According to DD-PBE0, AuAgF$_{6}$ (P312) has a computed largest gap near E$_{F}$ of 1.259 eV and a computed electronic gap between occupied and empty levels of 1.259 eV.
At the r2SCAN meta-GGA level, the (010) surface of Hg3S2Se (Cmc21) (10.9 Å film) shows a mean nearest-neighbour distance of 2.529 Å, a film thickness measured between the outermost atomic centers of 9.072 Å and a minimum atomic pair distance r$_{min}$ of 2.431 Å.
According to DFT (PBEsol), the (110) facet of ZrPdNiSn (F$\bar{4}$3m) (4.5 Å thick layer) has a γ$_{surf}$ of 1.51 J m⁻².
According to HSE06 hybrid DFT, a $\mathrm{Zn_{Al}}$ center in BaCaCuAl (R3m) (1-in-7 replacement) has a ΔE$_{sub}$ of 0.02 eV.